[r2SCAN ΔSCF on HSE06 geometries] a-HfO2 on a-InGaZnO4, O atom (bonded to 3 Hf at 2.03 to 2.24 Å; 2.5 Å from the defect's centre; 3.3 Å into the amorphous HfO2 from the interface) at an O vacancy (charge 0; 1.9 Å into the amorphous HfO2 from the interface) in a stack (remark: atoms' shifts narrowly missed their lab check; one small model of the interface; includes a wider rearrangement of the stack; atoms move off their sites; the carrier is trapped on other atoms nearby): core-level O 1s binding-energy shift (relative to the same atom without the defect) = 0.39 eV
[HSE06-D3(BJ)//r2SCAN+rVV10] amorphous SiO2 with 1.4 free OH per nm², ligand transfer O* + SiF4 → O-SiF3* + F*, which hands F to a top Si atom (originally bonded to 4 O), 1.45 nm² cell (remark: not checked against measurements; one patch of a glass that a learned potential made; the site is in a strained three-membered ring; the surface is metastable, as it has a lower form): activation barrier (from the adsorbed state) = 0.98 eV, transition-state energy (relative to the separated reactants) = 0.54 eV, reverse barrier = 2.44 eV, overall barrier (largest rise from any state to a later one) = 0.98 eV
[DD-PBE0 + transition-state theory with r2SCAN prefactors] hydrogen interstitial (H_i) in amorphous Sn-Zn oxide with Sn:Zn = 1:2, per-site values, averaged (remark: a learned potential made the glass; not checked against measurements; only 6 of 18 sites gave a value; in r2SCAN it would probably ionise first at some sites): log10 of the lowest-barrier hop's rate per second (charge -1, from H on metal to a hydroxyl, at 100 °C) = 2.6, log10 of the lowest-barrier hop's rate per second (charge -1, from H on metal to a hydroxyl, at 250 °C) = 5.7, log10 of the lowest-barrier hop's rate per second (charge -1, from H on metal to a hydroxyl, at 400 °C) = 7.5
[HSE06 hybrid DFT] alpha-Al2O3, Cl_{O}-F_{O} associate, charge +1, spin 1/2, about C1 symmetry, nucleus: Al with 4 O at 1.77 to 2.01 Å and 1 Cl at 2.18 Å, 2.56 Å from the atom with the most spin (remark: this charge is never the stable one): net spin on the atom (in its Voronoi cell) = 0.234 electrons, net s spin on the atom (in its PAW sphere) = 0.052 electrons, net p spin on the atom (in its PAW sphere) = 0.057 electrons, net d spin on the atom (in its PAW sphere) = 0.019 electrons